Computed values

DD-RSH-CAM run on CaF2 [Fm-3m], Ge on Ca's site (remark: the host's gap may be too wide) finished: (4−/3−) transition level above the valence band = 12.01 eV, (4−/3−) transition level below the conduction band = 1.33 eV
PBEsol ΔSCF on r2SCAN+rVV10 geometries run on α-cristobalite SiO2(101) with 4.9 Q³ silanols/nm², C atom (in a molecule with no bond to the surface; bonded to 2 H and 2 C; C-C 1.53 Å) of intact adsorbed BuPO3H2, coverage 0.61 per nm² (remark: its lab check passed, but had no case like this) finished: C 1s BE (vs. E_vac of the adsorbate-free surface, one-point calibration to experiment) = 290.68 eV
transition-state theory on ωB97M(2)//PBE0-D3(BJ) run on the gas-phase reaction Si(NMe2)3(OiPr) → Si(NMe2)3(OH) + propene (remark: not checked against measurements) finished: common logarithm of the unimolecular rate coefficient in the high-pressure limit (s⁻¹), 200 °C = -15.4, common logarithm of the unimolecular rate coefficient in the high-pressure limit (s⁻¹), 300 °C = -10.3, common logarithm of the unimolecular rate coefficient in the high-pressure limit (s⁻¹), 400 °C = -6.7
ωB97M-V//ωB97X-D3(BJ) run on gaseous SbH2Ph, name: dihydrido(phenyl)antimony finished: Sb 5p character of the orbital vacated on vertical ionization = 62 %, Sb 5s character of the orbital vacated on vertical ionization = 14 %, C 2p character of the orbital vacated on vertical ionization = 14 %, H 1s character of the orbital vacated on vertical ionization = 8 %, RMS radius of the orbital vacated by vertical ionization = 1.9 angstrom
HSE06 on r2SCAN geometries run on amorphous InGaZnO4 with a low mass density of 5.53 g cm⁻³, O atom (bonded to 2 In and 2 Zn; 3.33 Å from the defect) at an O vacancy (charge 0; the missing O was bonded to 3 In and 1 Ga; nearest metals In at 1.7 Å, Ga at 1.8 Å, In at 2.4 Å, In at 2.6 Å and Zn at 3.3 Å) (remark: such values missed their lab check; a learned potential made the glass) finished: ¹⁷O quadrupole coupling C_Q (eQV_zz/h) = -3.00 MHz
B2GP-PLYP-D3(BJ)//ωB97X-D3(BJ) run on gas-phase dissociative ionization e⁻ + GaMe2(iBu) → GaMe(iBu) + CH3⁺ + 2 e⁻ (remark: not checked against measurements) finished: Eth (thermochemical, 0 K) = 12.94 eV
optB88-vdW//PBE0-D3(BJ) run on gas-phase reaction SiH(CH3)3 → Si(CH3)2 + CH4 (remark: the same calculation in ωB97M-V missed its lab check on main-group barriers) finished: transition-state enthalpy relative to reactants at 298 K, one step = 285.0 kJ/mol
DD-RSH-CAM run on hexagonal BN, Pt_i (remark: a lower state may be missing; spin-orbit coupling matters here, and is left out; less sure for a partly filled d or f shell; this method missed its lab check) finished: (+/2+) double donor level above the valence band = 0.87 eV, (+/2+) double donor level below the conduction band = 5.86 eV, (0/+) donor level above the valence band = 2.10 eV, (0/+) donor level below the conduction band = 4.63 eV, (2−/0) transition level above the valence band = 5.36 eV, (2−/0) transition level below the conduction band = 1.37 eV
r2SCAN molecular dynamics run on clean W(100), one impact of a neutral 15 eV He atom, incident along the normal, on a line that passes 1.18 Å from W at the top and 1.79 Å from W at the top, slab at 0 K, depths below the host's highest atom, negative above it (remark: one trajectory, not a mean) finished: kinetic energy carried by the projectile 13.7 fs into the trajectory = 8.25 eV, kinetic energy carried by the projectile 17.1 fs into the trajectory = 6.29 eV, kinetic energy carried by the projectile 27.6 fs into the trajectory = 8.72 eV, kinetic energy carried by the projectile 36.9 fs into the trajectory = 10.30 eV, kinetic energy carried by the projectile 42.3 fs into the trajectory = 13.28 eV, kinetic energy carried by the projectile 49.9 fs into the trajectory = 13.60 eV
HSE06 run on HfZrO4 [P-1], Cu on Hf's site, an ordered alloy, with the pure elements as reservoirs (remark: a hybrid suits this metal reservoir poorly; not checked against measurements) finished: formation energy with the Fermi level at midgap = 9.49 eV, q minimizing the formation energy E_f(q) at EF = Eg/2 above the VBM = -2 e, formation energy at the VBM for charge state +3 = 9.76 eV, formation energy at the VBM for charge state +1 = 10.82 eV, formation energy at the VBM for charge state -1 = 13.53 eV, formation energy at the VBM for charge state -2 = 14.94 eV
r2SCAN run on cubic C [Fd-3m, cubic], cleavage along the (111) plane, cut between atomic planes 1.54 Å apart finished: largest local moment μ_max for a cleavage gap opened by 1.05 Å without relaxation = 0.30 μ_B, largest local moment μ_max for a cleavage gap opened by 1.4 Å without relaxation = 0.47 μ_B, largest local moment μ_max for a cleavage gap opened by 1.9 Å without relaxation = 0.52 μ_B, largest local moment μ_max for a cleavage gap opened by 2.6 Å without relaxation = 0.54 μ_B, largest local moment μ_max for a cleavage gap opened by 3.6 Å without relaxation = 0.54 μ_B, maximum local magnetic moment at large rigid separation = 0.54 μ_B
PBEsol (partly with r2SCAN force constants) + T-matrix and Boltzmann transport run on zinc-blende Ge0.5Si0.5, Ni_Ge, ordered model, neutral (remark: the same calculation in r2SCAN missed its lab check; rough, as its electronic state depends on the k-points; the real, disordered material conducts heat much less well; the force constants are rough) finished: phononic thermal conductivity at 300 K with 1 × 10¹⁷ defects per cubic centimeter = 106 W/m-K, lattice component of the thermal conductivity at 300 K with 1 × 10¹⁸ defects per cm³ = 92.6 W/m-K, 300 K lattice thermal conductivity at a defect density of 1E19 cm-3 = 61.7 W/m-K, lattice contribution to the thermal conductivity at 300 K with 1 × 10²⁰ defects per cm³ = 25.5 W/m-K
r2SCAN+rVV10 run on hydroxylated α-Al2O3(0001), with 15.3 bridging OH per nm², C atom (in a molecule with no bond to the surface; bonded to 2 H, O and C) of intact adsorbed EtOH, coverage 0.73 per nm² finished: shortest C–H bond length = 1.09 angstrom, max. C-H bond distance = 1.10 angstrom, interatomic distance between bonded C and O atoms = 1.42 angstrom, internuclear distance of the carbon-carbon bond = 1.52 angstrom, height along the surface normal, measured from the adsorbate-free slab's topmost heavy atom = 3.4 angstrom
PBEsol on HSE06 geometries run on zinc-blende InP, V_In, charge 0, spin 1/2, about Cs symmetry, nucleus: In with 4 P at 2.55 to 2.56 Å, 4.33 Å from the atom with the most spin (remark: a lower, rearranged state exists; the state is in doubt; the isotropic part lacks core polarization) finished: A_iso(¹¹⁵In) = 169 MHz, ¹¹⁵In anisotropic HF coupling A_aniso (A∥ = A_iso + 2A_aniso) = 5.04 MHz
r2SCAN+rVV10 run on isolated Fe atom on substrate-free single-layer h-BN with a 21.8° misorientation tilt boundary of pentagons and heptagons having homonuclear B-B bonds, where it lands from above finished: Bader charge on the Fe atom = 0.28 e, Hirshfeld atomic spin moment, Fe = 3.69 μ_B, M_tot = 4 μ_B, nearest-neighbor Fe–B distance = 2.13 angstrom
r2SCAN run on amorphous In-Ga-Zn oxide (In:Ga:Zn = 1:1:2), In atom (neighbours O at 2.09, 2.11, 2.30 and 2.37 Å; nearest metal Zn at 3.02 Å; 1.94 Å from the defect) with the most spin in its sphere at an O vacancy holding one H (charge 0; as H on metal; the missing O was bonded to 2 In and 2 Zn; nearest metals In at 1.9 Å, Zn at 2.0 Å, Zn at 2.2 Å, In at 2.7 Å and Zn at 3.5 Å) (remark: a learned potential made the glass; this form is never the stable one in HSE06) finished: s-orbital spin population in the atom's PAW sphere = 0.185 electrons, on-site p spin magnetisation within the PAW radius = 0.113 electrons, d contribution to the atomic spin moment inside the PAW sphere = -0.003 electrons